Relaxed structures from a DFT study of an ordered monolayer of the sulfonic acid C12H26O3S (R-SO3H → RSO3* + H*, R = dodecyl, H* on a surface anion) on bare GaN(10-10)

They can include metastable forms, forms that only their symmetry keeps from distorting, and reference structures, such as a clean host or a free molecule. Many lattices were held, and may come from another functional. Learned potentials proposed many of the starting structures, and made any amorphous part.

A slab (24 C, 24 Ga, 52 H, 24 N, 6 O and 2 S atoms), relaxed in rev-vdW-DF2 with the first 24 atoms held:
132
Lattice="8.3763 4.5474 0 -2.4687 4.5474 0 0 0 48" pbc="T T F"
N 0.464 2.475 1
N 3.256 3.991 1
N 6.048 5.507 1
Ga 1.319 0.9 1.248
Ga 4.111 2.416 1.248
Ga 6.903 3.932 1.248
Ga -1.228 2.262 1.797
Ga 1.564 3.777 1.797
Ga 4.356 5.293 1.797
N -2.155 3.97 1.881
N 0.637 5.486 1.881
N 3.429 7.002 1.881
N -0.935 1.723 3.729
N 1.857 3.239 3.729
N 4.649 4.754 3.729
Ga -0.011 0.02 3.779
Ga 2.781 1.536 3.779
Ga 5.573 3.052 3.779
Ga 0.163 3.03 4.622
Ga 2.955 4.546 4.622
N -0.769 4.747 4.649
Ga 5.747 6.062 4.622
N 2.023 6.263 4.649
N 4.815 7.778 4.649
Ga 1.393 0.763 6.515
Ga 4.184 2.279 6.51
N 0.459 2.478 6.485
Ga 6.978 3.796 6.514
N 3.263 3.999 6.494
N 6.038 5.509 6.508
Ga -1.235 2.288 7.42
Ga 1.553 3.798 7.403
Ga 4.346 5.297 7.439
N 0.634 5.519 7.42
N 6.195 8.542 7.428
N 3.417 7.019 7.458
N 1.862 3.232 9.241
Ga 0.057 0.052 9.31
Ga 2.732 1.493 9.3
N -0.923 1.733 9.282
N 4.652 4.727 9.348
Ga 3.118 7.569 9.298
Ga 0.121 3.148 10.123
Ga 2.932 4.505 10.199
N -0.78 4.776 10.188
Ga 5.77 6.084 10.169
N 2.037 6.207 10.184
N 4.837 7.774 10.166
H 4.684 8.075 11.14
H 1.855 6.513 11.15
O 2.951 3.39 11.863
O 6.364 5.58 11.92
O 0.526 2.966 12.054
O 4.032 5.901 12.533
S 1.788 3.189 12.831
H -0.453 5.427 12.885
S 5.374 5.74 13.104
H 5.235 3.409 13.175
C 2.086 1.661 13.661
O 1.698 4.255 13.795
C 5.574 4.162 13.904
H 3.119 1.711 14.034
H 6.665 4.043 14.017
O 5.809 6.787 14.005
H 0.051 1.45 14.38
C 1.074 1.467 14.795
H -1.155 3.867 14.853
H 2.518 6.401 15.05
H 3.767 4.137 15.098
C 4.854 4.012 15.239
H 1.124 2.33 15.483
C -1.109 4.717 15.554
C 2.693 7.174 15.822
H -0.077 4.741 15.948
H 5.183 4.803 15.936
H 3.772 7.109 16.059
H 7.718 4.528 16.327
H 6.372 6.873 16.623
C -2.086 4.476 16.705
H 3.257 2.379 16.819
H 1.985 4.697 16.803
C 1.866 6.841 17.061
C 6.519 7.669 17.377
H 0.473 0.742 17.453
C 2.152 5.441 17.606
H -0.799 3.046 17.694
H 4.523 3.046 17.852
H 3.224 5.361 17.871
H 4.556 7.521 18.289
H 5.634 5.25 18.397
H 1.371 2.934 18.556
H 0.226 5.179 18.555
C 5.617 7.403 18.583
C 1.297 5.081 18.82
C 5.831 6.012 19.178
C 1.559 3.676 19.359
H 6.899 5.889 19.447
H 5.799 8.172 19.361
H 2.631 3.572 19.615
H 1.474 5.821 19.625
H 3.898 5.844 20.146
H 4.97 3.563 20.16
H 0.734 1.185 20.302
H -0.363 3.451 20.327
C 4.967 5.711 20.403
C 0.708 3.329 20.58
C 5.191 4.303 20.954
C 0.949 1.916 21.107
H 6.264 4.171 21.191
H 5.179 6.456 21.196
H 2.023 1.79 21.344
H 0.911 4.061 21.387
H 1.878 6.383 21.91
H 3.281 4.111 21.964
H 6.039 8.525 22.038
H 7.416 6.243 22.107
C 4.357 3.976 22.193
C 0.115 1.568 22.34
C 4.59 2.558 22.713
C -2.11 4.696 22.85
H 3.198 6.966 22.924
H 4.586 4.706 22.995
H 0.334 2.293 23.149
H -1.034 4.567 23.07
H 2.695 2.357 23.777
H 6.832 4.47 23.894
C 3.775 2.231 23.963
C 7.911 4.351 24.089
H 1.472 5.741 24.297
H 5.613 7.859 24.414
H 4.047 2.899 24.797
H -0.206 0.465 24.932

A slab (24 C, 24 Ga, 52 H, 24 N, 6 O and 2 S atoms), relaxed in rev-vdW-DF2 with the first 24 atoms held:
132
Lattice="-8.053 1.5158 0 -0.3234 -6.0632 0 0 0 48" pbc="T T F"
N -2.652 -5.104 1
N -7.912 -2.072 1
N -5.12 -0.557 1
Ga -7.057 -3.647 1.248
Ga -4.265 -2.131 1.248
Ga -1.473 -0.616 1.248
Ga -1.551 -3.802 1.797
Ga -6.812 -0.77 1.797
Ga -4.02 0.746 1.797
N -5.271 -3.609 1.881
N -2.479 -2.093 1.881
N -7.74 0.939 1.881
N -1.259 -4.341 3.729
N -6.519 -1.309 3.729
N -3.727 0.207 3.729
Ga -0.334 -6.043 3.779
Ga -5.595 -3.012 3.779
Ga -2.803 -1.496 3.779
Ga -2.953 -4.549 4.622
N -6.677 -4.348 4.649
N -3.885 -2.832 4.649
Ga -8.214 -1.517 4.622
N -1.093 -1.316 4.649
Ga -5.422 -0.001 4.622
N -2.653 -5.097 6.503
Ga -6.981 -3.786 6.52
Ga -4.193 -2.267 6.51
N -7.918 -2.07 6.493
Ga -1.4 -0.751 6.513
N -5.118 -0.548 6.486
Ga -4.358 -5.295 7.419
Ga -1.553 -3.791 7.433
N -5.273 -3.577 7.431
N -2.491 -2.074 7.446
Ga -6.821 -0.745 7.402
N -7.768 0.966 7.435
N -6.502 -1.309 9.241
Ga -8.322 -4.52 9.328
N -1.247 -4.338 9.329
Ga -5.634 -3.052 9.312
Ga -2.807 -1.507 9.284
N -3.728 0.192 9.287
Ga -5.486 0.099 10.119
Ga -2.969 -4.55 10.175
N -6.68 -4.329 10.201
N -3.881 -2.855 10.175
Ga -8.175 -1.491 10.152
N -1.087 -1.334 10.168
H -1.26 -1.056 11.147
H -4.011 -2.566 11.157
O -2.81 -5.361 11.909
O -5.287 -0.696 11.93
O -7.597 -1.603 12.005
O -2.341 -3.129 12.794
S -6.329 -1.39 12.781
S -2.3 -4.55 13.128
O -5.793 -2.595 13.36
H -7.164 0.681 13.47
O -1.04 -5.105 13.583
H -4.486 -4.526 13.991
C -6.786 -0.191 14.032
H -3.738 -0.897 14.213
C -3.518 -4.862 14.397
H -0.619 -2.647 14.49
H -5.834 0.085 14.512
H -2.131 -0.612 14.863
C -3.169 -0.243 14.894
C -7.812 -0.72 15.041
H -3.225 -4.158 15.196
H -6.668 -2.503 15.472
H -0.132 -1.35 15.589
C -7.249 -1.748 16.027
H -0.945 -4.517 16.158
H -4.385 -2.399 16.217
C -3.68 -0.359 16.333
H -4.697 0.071 16.427
H -2.676 -2.237 16.644
H -6.541 -1.244 16.712
C -0.253 -4 16.849
C -3.679 -1.804 16.826
H -3.036 0.256 16.991
H -6.977 -4.146 17.209
H -0.859 -3.281 17.434
C -7.668 -3.505 17.793
H -0.868 -0.444 17.811
H -4.725 -3.997 18.188
C -4.024 -1.952 18.307
C -0.604 -5.914 18.54
H -7.035 -2.972 18.53
H -5.023 -1.515 18.504
H -3.005 -3.839 18.56
C -4.001 -3.405 18.78
H -3.312 -1.358 18.91
H -6.881 0.127 18.988
H -1.336 -5.286 19.084
H -1.062 -2.38 19.537
C -7.642 0.725 19.528
H -4.657 0.437 20.166
C -4.302 -3.571 20.268
C -0.536 -1.735 20.268
H -7.081 1.331 20.268
H -3.258 -5.449 20.515
H -5.302 -3.148 20.489
C -4.255 -5.023 20.744
H -7.06 -1.655 20.783
H -1.325 -1.146 20.775
H -3.583 -2.969 20.856
H -1.221 -4.258 21.273
C -7.869 -1.095 21.293
C -0.728 -3.601 22.017
H -7.366 -0.447 22.038
C -4.536 -5.175 22.237
H -4.871 -1.174 22.168
H -5.535 -4.754 22.463
H -7.196 -3.454 22.521
H -1.545 -3.051 22.526
H -3.153 -0.975 22.532
C -4.156 -0.552 22.74
H -3.815 -4.559 22.807
C -8.033 -2.945 23.036
H -0.989 -0.123 22.987
C -0.862 -5.5 23.724
H -7.566 -2.287 23.793
H -5.008 -2.79 24.223
C -4.455 -0.679 24.234
H -1.687 -5.02 24.277
H -5.477 -0.304 24.43
H -8.018 1.47 24.441
H -3.296 -2.49 24.594
C -4.32 -2.11 24.751
H -3.774 -0.013 24.797
H -4.54 -2.178 25.828

A slab (24 C, 24 Ga, 52 H, 24 N, 6 O and 2 S atoms), relaxed in rev-vdW-DF2 with the first 24 atoms held:
132
Lattice="8.3763 4.5474 0 -2.4687 4.5474 0 0 0 48" pbc="T T F"
N 0.464 2.475 1
N 3.256 3.991 1
N 6.048 5.507 1
Ga 1.319 0.9 1.248
Ga 4.111 2.416 1.248
Ga 6.903 3.932 1.248
Ga -1.228 2.262 1.797
Ga 1.564 3.777 1.797
Ga 4.356 5.293 1.797
N -2.155 3.97 1.881
N 0.637 5.486 1.881
N 3.429 7.002 1.881
N -0.935 1.723 3.729
N 1.857 3.239 3.729
N 4.649 4.754 3.729
Ga -0.011 0.02 3.779
Ga 2.781 1.536 3.779
Ga 5.573 3.052 3.779
Ga 0.163 3.03 4.622
Ga 2.955 4.546 4.622
N -0.769 4.747 4.649
Ga 5.747 6.062 4.622
N 2.023 6.263 4.649
N 4.815 7.778 4.649
Ga 1.384 0.759 6.514
Ga 4.187 2.283 6.507
N 0.451 2.475 6.505
N 3.25 3.993 6.485
N 6.056 5.513 6.497
Ga 4.514 8.338 6.524
Ga 1.554 3.791 7.399
Ga 4.351 5.313 7.406
N 0.624 5.508 7.44
N 3.403 7.018 7.425
N -2.159 4.002 7.451
Ga 7.131 6.822 7.457
N 4.656 4.739 9.245
Ga 2.783 1.525 9.273
Ga 5.641 3.062 9.311
N 1.857 3.228 9.27
Ga 5.843 9.053 9.345
N 7.436 6.251 9.352
Ga 2.963 4.545 10.108
Ga 0.158 3.038 10.179
N -0.758 4.737 10.177
Ga 5.671 6.133 10.184
N 2.03 6.232 10.17
N 4.802 7.77 10.201
H -0.927 5.03 11.152
H 1.908 6.527 11.152
O 0.838 2.6 11.914
O 3.503 3.989 11.916
O 5.577 5.309 12.024
S 4.297 5.001 12.737
O -1.389 3.065 12.813
O 3.483 6.15 13.069
S -0.004 2.832 13.201
H 8.065 5.073 13.284
H 5.676 3.543 13.918
H 1.26 1.026 13.959
C 0.178 1.236 13.972
O 0.612 3.853 14.03
H 3.418 2.499 14.112
C 4.803 4.144 14.211
C 3.707 3.283 14.832
H 5.12 4.964 14.879
H 2.805 3.884 15.033
H 5.238 8.093 15.186
C -0.381 1.135 15.384
H 6.928 5.966 15.395
H -1.592 4.004 15.896
H 2.682 6.615 15.885
C 5.707 8.797 15.901
H 0.142 1.848 16.048
H 0.443 5.462 15.992
C 4.221 2.626 16.116
C 0.741 6.215 16.746
H 4.499 3.406 16.852
H 2.293 2.225 17.023
H 4.83 6.439 17.06
H 6.527 4.282 17.305
C 5.133 8.568 17.297
H 2.254 5.004 17.699
H 0.096 3.717 17.811
H 6.385 6.871 17.788
C 5.308 7.129 17.785
H 8.086 4.711 18.015
C 1.303 5.503 17.977
C 0.36 4.466 18.584
H 1.568 6.252 18.751
H -0.592 4.955 18.875
H 4.411 4.749 18.975
C 4.723 6.884 19.175
H 3.648 7.144 19.17
H 1.927 3.297 19.505
H -0.196 1.935 19.632
H 5.973 5.19 19.68
C 4.898 5.452 19.681
C 0.961 3.758 19.797
H 5.199 7.581 19.893
C 0.058 2.686 20.406
H 1.208 4.51 20.574
H -0.904 3.143 20.714
H 4.006 3.104 20.95
C 4.328 5.241 21.083
H 3.253 5.501 21.087
H 1.661 1.537 21.292
H 7.938 4.694 21.456
C 0.696 1.984 21.604
H 5.588 3.56 21.595
C 4.514 3.824 21.623
H 4.813 5.956 21.776
C -0.183 0.901 22.227
H 0.948 2.738 22.376
H 7.23 5.894 22.546
H 1.182 6.058 22.93
C 3.989 3.642 23.048
H 2.915 3.907 23.086
H -1.042 4.296 23.098
H 5.224 7.45 23.317
C -1.999 4.751 23.421
H 2.783 6.504 23.526
C 1.714 6.773 23.588
H 4.501 4.361 23.719
C 5.484 8.231 24.05
H 0.736 0.961 24.181
H 7.007 4.121 24.413
H 5.975 7.737 24.904
C 3.697 2.061 25.027
H 2.628 2.316 25.118
H 1.359 5.575 25.386
H 4.254 2.726 25.709

A slab (12 C, 16 Ga, 26 H, 16 N, 3 O and 1 S atoms), relaxed in rev-vdW-DF2 with the first 16 atoms held:
74
Lattice="0.3234 6.0632 0 -5.2608 3.0316 0 0 0 48" pbc="T T F"
N -4.797 5.507 1
N -2.005 7.022 1
Ga -3.942 3.932 1.248
Ga -1.15 5.448 1.248
Ga -1.228 2.262 1.797
Ga -3.697 6.809 1.797
N -2.155 3.97 1.881
N -4.624 8.518 1.881
N -0.935 1.723 3.729
N -3.404 6.27 3.729
Ga -0.011 0.02 3.779
Ga -2.48 4.567 3.779
N -3.561 3.231 4.649
N -0.769 4.747 4.649
Ga -5.098 6.062 4.622
Ga -2.306 7.578 4.622
Ga -3.87 3.799 6.513
Ga -1.074 5.304 6.516
N -4.809 5.511 6.499
N -2.003 7.024 6.494
Ga -1.244 2.273 7.431
N -2.174 3.986 7.434
Ga -3.709 6.834 7.399
N -4.635 8.555 7.437
N -3.404 6.256 9.243
N -0.944 1.704 9.341
Ga -2.418 4.573 9.307
Ga 0.274 6.034 9.322
Ga 0.122 3.125 10.105
Ga -2.352 7.572 10.147
N -3.553 3.223 10.154
N -0.775 4.753 10.225
H -3.699 3.537 11.125
O -4.417 5.523 11.892
O -2.525 7.134 12.072
H 0.094 5.018 12.619
S -3.575 6.356 12.836
C -4.725 7.546 13.502
H -0.257 3.888 13.948
O -2.982 5.552 13.872
H -0.667 0.958 14.129
H -3.633 3.033 14.069
C -4.135 8.518 14.52
C -0.302 0.374 14.997
H -0.848 5.845 15.338
H -3.714 7.955 15.372
H -1.394 2.793 15.611
H -4.258 4.946 15.778
C -5.135 4.362 16.109
C -1.003 2.281 16.514
H -1.855 1.693 16.91
H -4.804 3.783 16.993
H -2.12 4.78 17.06
H -5.01 6.962 17.137
C -0.587 3.33 17.544
C -1.725 4.263 17.956
H -2.566 3.659 18.35
H -0.183 2.822 18.442
H -2.862 6.738 18.541
H -0.481 5.91 18.606
C -1.315 5.298 19.003
C -2.455 6.22 19.432
H -3.289 5.609 19.831
H -0.908 4.778 19.891
H -3.903 2.628 19.966
H -1.527 1.799 20.084
C -2.047 7.259 20.476
C -3.515 2.129 20.873
H -4.031 7.587 21.265
H -1.66 6.744 21.378
H -2.285 3.805 21.535
C -3.114 3.181 21.906
H -3.955 3.851 22.147
H -2.781 2.71 22.845

A slab (12 C, 16 Ga, 26 H, 16 N, 3 O and 1 S atoms), relaxed in rev-vdW-DF2 with the first 16 atoms held:
74
Lattice="5.5842 3.0316 0 -2.4687 4.5474 0 0 0 48" pbc="T T F"
N 0.464 2.475 1
N 3.256 3.991 1
Ga 1.319 0.9 1.248
Ga 4.111 2.416 1.248
Ga -1.228 2.262 1.797
Ga 1.564 3.777 1.797
N -2.155 3.97 1.881
N 0.637 5.486 1.881
N -0.935 1.723 3.729
N 1.857 3.239 3.729
Ga -0.011 0.02 3.779
Ga 2.781 1.536 3.779
Ga 0.163 3.03 4.622
Ga 2.955 4.546 4.622
N -0.769 4.747 4.649
N 2.023 6.263 4.649
Ga 1.399 0.761 6.518
Ga 4.181 2.28 6.51
N 0.471 2.483 6.498
N 3.243 3.992 6.496
Ga 1.552 3.797 7.44
Ga 4.345 5.313 7.395
N 0.632 5.52 7.444
N 3.406 7.022 7.42
N -0.929 1.712 9.242
Ga 0.049 0.029 9.292
N 1.853 3.224 9.35
Ga 0.274 6.033 9.327
Ga 0.068 3.121 10.132
Ga 2.979 4.55 10.135
N -0.79 4.771 10.196
N 2.047 6.23 10.177
H 1.876 6.549 11.141
O 3.653 3.913 11.904
O -0.218 2.661 12.072
H -1.707 4.691 12.494
S 4.594 4.663 12.844
C 0.24 0.492 13.405
H 1.662 2.068 13.833
H 2.826 7.238 13.888
H 0.391 4.409 14.035
O 3.873 5.205 13.967
C 1.199 1.214 14.362
C -0.174 4.831 14.887
H 0.629 1.633 15.21
H 1.291 6.373 15.3
H -0.636 3.972 15.405
H 2.374 4.101 15.576
C 0.789 5.542 15.835
C 1.846 4.599 16.409
H 2.691 1.469 16.659
H 3.293 6.168 16.748
H 4.582 4.064 16.868
H 1.346 3.797 16.987
C 2.867 5.305 17.297
C 4.006 4.396 17.755
H 1.132 0.931 18.203
H 3.59 3.472 18.203
H 2.359 5.734 18.181
H -0.298 3.005 18.342
C -0.64 2.037 18.756
C 0.574 1.187 19.125
H 0.236 0.222 19.547
H 0.769 5.228 19.567
H -1.208 2.289 19.674
H 1.878 2.823 19.678
C 1.521 1.869 20.113
C 0.253 5.55 20.491
H 4.089 2.641 20.945
H 0.963 2.144 21.029
H -0.105 4.622 20.973
C 1.243 6.262 21.411
H 2.113 5.626 21.644
H 3.236 1.996 22.365

A slab (12 C, 16 Ga, 26 H, 16 N, 3 O and 1 S atoms), relaxed in rev-vdW-DF2 with the first 16 atoms held:
74
Lattice="0.3234 6.0632 0 -5.2608 3.0316 0 0 0 48" pbc="T T F"
N -4.797 5.507 1
N -2.005 7.022 1
Ga -3.942 3.932 1.248
Ga -1.15 5.448 1.248
Ga -1.228 2.262 1.797
Ga -3.697 6.809 1.797
N -2.155 3.97 1.881
N -4.624 8.518 1.881
N -0.935 1.723 3.729
N -3.404 6.27 3.729
Ga -0.011 0.02 3.779
Ga -2.48 4.567 3.779
N -3.561 3.231 4.649
N -0.769 4.747 4.649
Ga -5.098 6.062 4.622
Ga -2.306 7.578 4.622
Ga -3.869 3.798 6.514
Ga -1.072 5.307 6.515
N -4.797 5.515 6.498
N -2.012 7.021 6.496
Ga -1.244 2.285 7.4
N -2.179 4.001 7.438
Ga -3.705 6.823 7.433
N -4.627 8.54 7.43
N -0.927 1.712 9.243
Ga -2.414 4.575 9.323
Ga 0.278 6.035 9.298
N -3.399 6.259 9.344
Ga -2.611 1.543 10.133
Ga 0.091 3.107 10.128
N -3.558 3.219 10.14
N -0.766 4.76 10.229
H -3.713 3.511 11.115
O -5.061 5.161 11.914
O -2.202 1.485 12.053
H -0.206 5.52 12.484
S -0.924 1.712 12.836
C -0.18 6.135 13.404
H -3.622 3.384 13.526
O -1.123 2.637 13.924
H -1.042 5.839 14.027
C -4.444 3.022 14.166
H -3.924 8.009 14.31
H -3.464 5.53 14.709
C -4.434 3.772 15.516
H -2.368 4.421 15.561
C -3.377 4.877 15.601
H -0.161 1.194 15.699
H -2.304 7.387 16.202
H -4.27 3.056 16.339
H -4.496 6.26 16.822
C -3.529 5.722 16.865
C -2.397 6.724 17.086
H -1.436 6.178 17.159
H -1.732 3.201 17.685
H -3.594 5.053 17.746
C -2.592 7.573 18.342
H -3.569 8.093 18.285
H -0.833 2.019 18.643
C -1.809 2.539 18.571
H -0.812 5.066 19.206
H -2.661 6.907 19.224
H -2.999 3.917 19.739
C -2.031 3.386 19.824
C -0.919 4.401 20.086
H 0.048 3.871 20.184
H -0.257 0.893 20.728
H -2.129 2.719 20.702
H -2.124 5.777 21.241
C -1.154 5.252 21.335
C -0.038 6.266 21.583
H -4.652 2.729 21.716
H -1.255 4.586 22.212
H -0.551 0.81 22.482

A slab (24 C, 40 Ga, 52 H, 40 N, 6 O and 2 S atoms), relaxed in rev-vdW-DF2 with the first 40 atoms held:
164
Lattice="-13.6372 -1.5158 0 -0.3234 -6.0632 0 0 0 48" pbc="T T F"
N -5.444 -6.62 1
N -13.497 -5.104 1
N -2.652 -5.104 1
N -10.705 -3.588 1
N -7.912 -2.072 1
Ga -12.642 -6.679 1.248
Ga -9.85 -5.163 1.248
Ga -7.057 -3.647 1.248
Ga -4.265 -2.131 1.248
Ga -1.473 -0.616 1.248
Ga -4.343 -5.317 1.797
Ga -12.396 -3.802 1.797
Ga -1.551 -3.802 1.797
Ga -9.604 -2.286 1.797
Ga -6.812 -0.77 1.797
N -10.855 -6.64 1.881
N -8.063 -5.125 1.881
N -5.271 -3.609 1.881
N -13.324 -2.093 1.881
N -2.479 -2.093 1.881
N -4.051 -5.856 3.729
N -12.104 -4.341 3.729
N -1.259 -4.341 3.729
N -9.312 -2.825 3.729
N -6.519 -1.309 3.729
Ga -11.179 -6.043 3.779
Ga -0.334 -6.043 3.779
Ga -8.387 -4.527 3.779
Ga -5.595 -3.012 3.779
Ga -2.803 -1.496 3.779
N -12.261 -7.38 4.649
Ga -5.745 -6.065 4.622
N -9.469 -5.864 4.649
Ga -2.953 -4.549 4.622
N -6.677 -4.348 4.649
Ga -11.006 -3.033 4.622
Ga -0.161 -3.033 4.622
N -3.885 -2.832 4.649
Ga -8.214 -1.517 4.622
N -1.093 -1.316 4.649
Ga -12.559 -6.826 6.518
N -5.445 -6.623 6.49
Ga -9.775 -5.296 6.512
N -13.493 -5.106 6.491
N -2.657 -5.098 6.506
Ga -6.983 -3.786 6.521
N -10.702 -3.576 6.498
Ga -4.189 -2.277 6.523
N -7.923 -2.073 6.496
Ga -1.402 -0.75 6.514
Ga -7.153 -6.814 7.405
N -10.858 -6.613 7.431
Ga -4.375 -5.299 7.405
N -8.09 -5.098 7.436
Ga -12.403 -3.779 7.403
Ga -1.551 -3.776 7.398
N -5.283 -3.585 7.43
Ga -9.612 -2.267 7.439
N -13.35 -2.071 7.433
N -2.48 -2.063 7.449
N -6.513 -1.318 9.245
Ga -11.211 -6.085 9.305
N -4.058 -5.896 9.315
Ga -8.325 -4.516 9.321
N -1.238 -4.365 9.311
N -12.093 -4.345 9.251
Ga -13.576 -1.511 9.319
Ga -2.836 -1.545 9.336
Ga -5.594 -3.043 9.354
N -9.309 -2.83 9.355
Ga -3.039 -4.422 9.931
Ga -5.83 -5.979 10.119
Ga -13.773 -4.548 10.135
Ga -11.079 -2.939 10.134
Ga -8.189 -1.483 10.145
N -12.262 -7.361 10.201
N -9.471 -5.868 10.154
N -6.683 -4.33 10.206
N -3.89 -2.842 10.205
N -1.081 -1.339 10.185
H -9.627 -5.592 11.134
H -1.192 -1.074 11.175
O -5.39 -0.712 11.936
O -13.328 -4.882 12.014
O -11.102 -3.794 12.014
O -7.746 -1.52 12.059
H -5.94 -3.501 12.211
S -12.376 -3.998 12.802
S -6.444 -1.32 12.814
H -11.443 -6.8 13.09
H -4.044 -5.005 13.098
C -5.898 -2.967 13.179
H -3.782 -2.532 13.194
O -12.999 -2.776 13.253
H -10.029 -5.84 13.62
H -6.69 -3.381 13.826
C -4.526 -3.028 13.842
C -11.029 -6.2 13.922
O -6.981 -6.619 14.019
C -4.146 -4.492 14.075
C -11.935 -5.006 14.206
H -9.675 -2.699 14.192
H -2.001 -4.271 14.35
H -2.145 -0.671 14.324
H -12.914 -5.317 14.609
H -4.982 -5.006 14.585
H -4.546 -2.485 14.804
C -2.874 -4.681 14.897
H -11.479 -4.296 14.917
H -8.532 -1.552 14.892
C -9.49 -2.063 15.08
C -10.907 -7.063 15.188
C -2.629 -6.148 15.251
H -8.184 -4.45 15.28
H -11.564 -1.471 15.395
H -0.522 -5.997 15.709
H -0.798 -2.372 15.691
H -3.222 -0.494 15.72
H -2.955 -4.091 15.83
H -10.684 -6.41 16.055
C -8.131 -3.878 16.227
H -7.209 -3.265 16.168
C -1.124 -0.299 16.195
H -6.698 -6.205 16.305
C -9.337 -2.94 16.325
H -10.257 -3.535 16.496
C -0.936 -1.759 16.602
H -1.589 -5.745 17.104
H -13.093 -5.578 17.063
H -12.47 -3.116 17.077
H -1.865 -2.128 17.077
H -9.231 -2.297 17.221
H -5.064 -2.069 17.22
C -6.733 -5.721 17.297
H -5.846 -5.059 17.348
H -8.886 -5.536 17.393
C -8.001 -4.869 17.386
C -13.396 -3.491 17.553
C -13.196 -4.949 17.967
H -3.718 -4.083 18.124
C -5.071 -1.621 18.235
H -11.694 -7.237 18.308
H -8.025 -4.322 18.35
H -7.212 -1.37 18.343
H -4.157 -0.997 18.298
H -11.073 -4.792 18.365
C -6.307 -0.732 18.38
H -0.47 -3.798 18.479
H -13.537 -2.868 18.457
C -11.982 -5.173 18.87
C -3.759 -3.621 19.126
C -11.774 -6.643 19.237
H -5.909 -3.361 19.2
H -2.836 -3.031 19.255
C -4.998 -2.739 19.276
H -6.63 -6.324 19.382
H -9.625 -6.535 19.598
H -12.674 -7.018 19.757
H -12.089 -4.57 19.793
H -3.744 -4.435 19.868
C -10.539 -6.884 20.105
H -5.015 -2.295 20.288
H -10.085 -1.891 20.331
H -10.613 -6.345 21.063
